With DFT (LDA), we obtain for layer-ordered Si-doped m-ZrO₂ (P21/c, 12.5% of cations, consecutive cation planes filled in turn normal to the polar phase's a direction) (Zr₂₈Si₄O₆₄ supercell, cell shape and volume relaxed to zero stress) (remark: not checked against measurements) a shortest edge length of the pseudo-cubic unit cell of 5.059 Å, a second-longest pseudocubic lattice parameter of 5.097 Å and a largest of the three pseudocubic cell lengths of 5.254 Å.
With DFT-PBEsol, we obtain for monoclinic (P21/c) Hf0.5Zr0.5O2 with Fe on 12.5% of the cation sites and compensating vacancies on 3.12% of the O sites (stress-free, one quasi-random Hf14Zr14Fe4O62 cell) (remark: not checked against measurements) a shortest edge length of the pseudo-cubic unit cell of 5.103 Å, a second-longest pseudocubic lattice parameter of 5.157 Å and a largest of the three pseudocubic cell lengths of 5.286 Å.
Calculations on Ba:HfO₂ in the antipolar Pbca phase, 3.12 cation% Ba, with compensating V_O on 1.56% of O sites (Hf₃₁BaO₆₃ SQS supercell, one configuration, matched to the polar phase's (001) plane at +3% biaxial strain, own lowest-energy orientation) with DFT (LDA) (remark: not checked against measurements) yield a shortest edge length of the pseudo-cubic unit cell of 4.842 Å, a second-longest pseudocubic lattice parameter of 5.128 Å and a largest of the three pseudocubic cell lengths of 5.358 Å.
Calculations on m-phase Hf₀.₅Zr₀.₅O₂ (P21/c), Si dopant at 3.12% of cation sites, non-charge-compensated O vacancies at 3.12% of O sites (zero pressure, one Zr₁₆Hf₁₅SiO₆₂ SQS) with DFT-PBEsol (remark: not checked against measurements) yield a shortest edge length of the pseudo-cubic unit cell of 5.116 Å, a second-longest pseudocubic lattice parameter of 5.190 Å and a largest of the three pseudocubic cell lengths of 5.273 Å.
Calculations on ZrO₂ in the monoclinic P21/c structure, Ca content 3.12% of cation sites, oxygen-vacancy content 1.56% compensating and 3.12% uncompensated, per oxygen site (zero pressure, one Zr₃₁CaO₆₁ SQS) with DFT-PBEsol (remark: not checked against measurements; only r2SCAN+rVV10 found the lowest electronic state) yield a shortest edge length of the pseudo-cubic unit cell of 5.132 Å, a second-longest pseudocubic lattice parameter of 5.207 Å and a largest of the three pseudocubic cell lengths of 5.293 Å.
Calculations on tetragonal (P42/nmc) ZrO2 with Ce on 12.5% of the cation sites, with the dopants filling adjacent cation planes in turn, normal to the polar phase's c axis (stress-free, Zr28Ce4O64 cell) with DFT-HSE06 (remark: not checked against measurements) yield a shortest edge length of the pseudo-cubic unit cell of 5.117 Å, a second-longest pseudocubic lattice parameter of 5.122 Å and a largest of the three pseudocubic cell lengths of 5.236 Å.
With DFT-r2SCAN, we obtain for HfO₂ with the monoclinic P21/c structure, Lu acceptors on 18.8% of the cation sublattice, O-site vacancies (4.69%) providing charge compensation (zero pressure, one Hf₂₆Lu₆O₆₁ SQS) (remark: not checked against measurements) a shortest edge length of the pseudo-cubic unit cell of 5.174 Å, a second-longest pseudocubic lattice parameter of 5.191 Å and a largest of the three pseudocubic cell lengths of 5.324 Å.
Calculations on Hf₀.₅Zr₀.₅O₂ with the monoclinic P21/c structure, Sc acceptors on 6.25% of the cation sublattice, O-site vacancies (1.56%) providing charge compensation (Hf₁₅Zr₁₅Sc₂O₆₃ SQS supercell, one configuration, matched to the polar phase's (111) plane at +2% biaxial strain, own lowest-energy orientation) with DFT (LDA) (remark: not checked against measurements) yield a shortest edge length of the pseudo-cubic unit cell of 4.906 Å, a second-longest pseudocubic lattice parameter of 5.061 Å and a largest of the three pseudocubic cell lengths of 5.271 Å.
With DFT-PBEsol, we obtain for Si-doped monoclinic HfO₂ (P21/c) with 12.5% of the cations substituted and the dopants clustered on neighboring sites (Hf₂₈Si₄O₆₄ supercell, cell shape and volume relaxed to zero stress) (remark: not checked against measurements; the monoclinic phase is strongly distorted) a shortest edge length of the pseudo-cubic unit cell of 5.019 Å, a second-longest pseudocubic lattice parameter of 5.056 Å and a largest of the three pseudocubic cell lengths of 5.319 Å.
Calculations on tetragonal P42/nmc ZrO₂ (epitaxially strained to the (001) plane of the polar phase at -2% biaxial strain, in its own lowest-energy orientation) with DFT (LDA) (remark: not checked against measurements) yield a shortest edge length of the pseudo-cubic unit cell of 4.916 Å, a second-longest pseudocubic lattice parameter of 5.064 Å and a largest of the three pseudocubic cell lengths of 5.109 Å.
Calculations on Er-doped, O-deficient tetragonal HfO₂ (P42/nmc) with Er on 6.25% of cation sites and compensating vacancies on 1.56% of O sites (Hf₃₀Er₂O₆₃ SQS supercell, one configuration, matched to the polar phase's (001) plane at -2% biaxial strain, own lowest-energy orientation) with r2SCAN+rVV10 (remark: not checked against measurements) yield a shortest edge length of the pseudo-cubic unit cell of 4.931 Å, a second-longest pseudocubic lattice parameter of 5.112 Å and a largest of the three pseudocubic cell lengths of 5.139 Å.
Calculations on HfO₂ with the monoclinic P21/c structure, Pr acceptors on 6.25% of the cation sublattice, O-site vacancies (1.56%) providing charge compensation (zero pressure, one Hf₃₀Pr₂O₆₃ SQS) with r2SCAN+rVV10 (remark: not checked against measurements) yield a shortest edge length of the pseudo-cubic unit cell of 5.112 Å, a second-longest pseudocubic lattice parameter of 5.222 Å and a largest of the three pseudocubic cell lengths of 5.270 Å.